First-principles data

Task: estimate the r²SCAN+U result for rhombohedral ZnNiO<sub>2</sub> (R-3m).
Answer: K/μ 2.37, longitudinal sound velocity 6.79 km s⁻¹, shear sound velocity 3.53 km s⁻¹, average speed of sound 3.95 km s⁻¹, T<sub>D</sub> 556 K and κ<sub>min</sub> 1.7 W/(m·K)

Q: What does r2SCAN give for hexagonal Ti<sub>5</sub>AgGa<sub>3</sub> (P6<sub>3</sub>/mcm) (remark: metallic, and in good metals electrons carry most of the heat)?
A: The K/μ is 1.82, the longitudinal sound velocity is 5.77 km s⁻¹, the shear sound velocity is 3.25 km s⁻¹, the average speed of sound is 3.61 km s⁻¹, the T<sub>D</sub> is 426 K and the κ<sub>min</sub> is 1.1 W/(m·K).

Task: estimate the r²SCAN+U result for monoclinic Y<sub>2</sub>CoTiO<sub>6</sub> (P2<sub>1</sub>/c).
Answer: K/μ 2.25, longitudinal sound velocity 7.27 km s⁻¹, shear sound velocity 3.84 km s⁻¹, average speed of sound 4.29 km s⁻¹, T<sub>D</sub> 568 K and κ<sub>min</sub> 1.6 W/(m·K)

Task: estimate the r2SCAN result for Ti3NbMn4 (Pmmm) (remark: metallic, and in good metals electrons carry most of the heat).
Answer: K/μ 1.91, longitudinal sound velocity 5.55 km s⁻¹, shear sound velocity 3.08 km s⁻¹, average speed of sound 3.43 km s⁻¹, T<sub>D</sub> 427 K and κ<sub>min</sub> 1.1 W/(m·K)

Q: What does r2SCAN give for rhombohedral Ba<sub>2</sub>Mg(BO<sub>3</sub>)<sub>2</sub> (R-3m)?
A: The K/μ is 3.58, the longitudinal sound velocity is 5.18 km s⁻¹, the shear sound velocity is 2.34 km s⁻¹, the average speed of sound is 2.64 km s⁻¹, the T<sub>D</sub> is 339 K and the κ<sub>min</sub> is 1.0 W/(m·K).

Q: What does r2SCAN give for tetragonal Sc<sub>3</sub>Ag<sub>2</sub>Ga (P4/mmm) (remark: metallic, and in good metals electrons carry most of the heat)?
A: The K/μ is 2.31, the longitudinal sound velocity is 4.83 km s⁻¹, the shear sound velocity is 2.53 km s⁻¹, the average speed of sound is 2.83 km s⁻¹, the T<sub>D</sub> is 313 K and the κ<sub>min</sub> is 0.76 W/(m·K).

Task: estimate the r²SCAN+rVV10 result for monoclinic In<sub>2</sub>Te<sub>5</sub> (C2/m).
Answer: K/μ 1.60, longitudinal sound velocity 2.49 km s⁻¹, shear sound velocity 1.46 km s⁻¹, average speed of sound 1.62 km s⁻¹, T<sub>D</sub> 148 K and κ<sub>min</sub> 0.28 W/(m·K)

Task: estimate the r²SCAN+rVV10 result for orthorhombic C<sub>2</sub>H<sub>3</sub>N<sub>3</sub>O<sub>5</sub>SZn<sub>2</sub> (Pnma).
Answer: K/μ 2.68, longitudinal sound velocity 5.24 km s⁻¹, shear sound velocity 2.62 km s⁻¹, average speed of sound 2.94 km s⁻¹, T<sub>D</sub> 399 K and κ<sub>min</sub> 1.2 W/(m·K)

Task: estimate the r2SCAN result for tetragonal PtAg<sub>2</sub>Zn<sub>5</sub> (I4/mmm) (remark: metallic, and in good metals electrons carry most of the heat).
Answer: K/μ 3.58, longitudinal sound velocity 4.06 km s⁻¹, shear sound velocity 1.83 km s⁻¹, average speed of sound 2.06 km s⁻¹, T<sub>D</sub> 251 K and κ<sub>min</sub> 0.71 W/(m·K)

Q: What does r2SCAN give for La2MgPt2 (P4/mbm) (remark: metallic, and in good metals electrons carry most of the heat)?
A: The K/μ is 3.12, the longitudinal sound velocity is 3.49 km s⁻¹, the shear sound velocity is 1.65 km s⁻¹, the average speed of sound is 1.86 km s⁻¹, the T<sub>D</sub> is 190 K and the κ<sub>min</sub> is 0.44 W/(m·K).

Q: What does r2SCAN give for monoclinic Sr<sub>3</sub>Cu<sub>4</sub>Si<sub>2</sub> (C2/m) (remark: metallic, and in good metals electrons carry most of the heat)?
A: The K/μ is 1.99, the longitudinal sound velocity is 4.28 km s⁻¹, the shear sound velocity is 2.35 km s⁻¹, the average speed of sound is 2.62 km s⁻¹, the T<sub>D</sub> is 282 K and the κ<sub>min</sub> is 0.66 W/(m·K).

Q: What does r2SCAN give for tetragonal Sc<sub>5</sub>Mg<sub>4</sub> (I4/mmm) (remark: metallic, and in good metals electrons carry most of the heat)?
A: The K/μ is 1.70, the longitudinal sound velocity is 5.86 km s⁻¹, the shear sound velocity is 3.36 km s⁻¹, the average speed of sound is 3.73 km s⁻¹, the T<sub>D</sub> is 386 K and the κ<sub>min</sub> is 0.84 W/(m·K).